DFT results

compound & symmetry & functional & remark & result & observed \\
\hline
Zr5RuSb3 & P63/mcm & r²SCAN+rVV10 & - & formation energy from the elements -0.74 eV/atom & - \\
Sr4FeO5 & Immm & r²SCAN+U & - & mean atomic volume 16.0 Å^3/atom & - \\
CsCu₃S₄ & P6/mmm & r²SCAN+rVV10 & the magnetic order is undecided & net spin moment 0.00 μB per atom & - \\
U₂O₂S & P-3m1 & r²SCAN & - & formation energy from the elements -2.97 eV/atom & - \\
SrCaAl & Pnma & r²SCAN & - & net spin moment 0.00 μB per atom & - \\
Mn2Be3Si & P63/mmc & GGA-PBE & - & net spin moment 0.58 μB per atom & - \\
TiVO₄ & Cm & r²SCAN & - & density 3.88 g/cm³; E_compound − E_competing phases 15 meV/atom; cohesive energy of the solid 6.42 eV/atom; total DOS at the Fermi energy 0.21 per eV per atom & - \\
TlF-I & P4/nmm & r²SCAN+rVV10 & - & density 8.66 g/cm³; cohesive energy of the solid 3.49 eV/atom & TlF (Pbcm): density 8.23 g/cm³ (277 K), cohesive energy 582 kJ/mol (heats of formation) \\